First-principles data

Rh(111)/InGaP2(100) [zincblende (110)] interface by r²SCAN+rVV10 (remark: this method failed a lab check: work of separation) -> ideal work of separation 3.06 J/m2
Ti2GaN(10-10)/BaSiF6(11-20) interface by r²SCAN+rVV10 (remark: this method failed a lab check: work of separation) -> ideal work of separation 0.31 J/m2
Pm-3n Nb3Sn(111) on Pnma TiSi(001) by r²SCAN+rVV10 -> ideal work of separation 3.59 J/m2, d_min (film–substrate) 2.46 angstrom, work function difference (Nb3Sn minus TiSi) -0.25 eV
BaNbO3(110)/SrY2O4(001) interface by r²SCAN+rVV10 (remark: this method failed a lab check: work of separation) -> ideal work of separation 1.63 J/m2
NiGe(001)/Li2Se(111) interface by r²SCAN+rVV10 (remark: this method failed a lab check: work of separation) -> ideal work of separation 0.53 J/m2
Ba2PdF6(100)/SnF4(001) interface by r²SCAN+rVV10 -> ideal work of separation 0.31 J/m2, d_min (film–substrate) 2.64 angstrom, dipole-induced potential shift at the interface -1.06 eV
Ti2Se(010)/Ba2ZnN2(101) interface by r²SCAN+rVV10 (remark: this method failed a lab check: work of separation) -> ideal work of separation 1.66 J/m2
LiTl(111)/IrSi(101) interface by r²SCAN+rVV10 -> ideal work of separation 1.97 J/m2, d_min (film–substrate) 2.46 angstrom, work function difference (LiTl minus IrSi) -2.04 eV